Simulation summary

Calculations on hexagonal ordered W0.75Mo0.25Se2 (#187) (-2.4% biaxial strain parallel to (0001)) with HSE06 hybrid DFT yield a calculated lowest direct band-gap energy E_dir of 1.955 eV.
With HSE06 hybrid DFT, we obtain for Ca4NPTe (Cmcm) (on the lattice of Ca4NAsTe) a calculated lowest direct band-gap energy E_dir of 1.899 eV.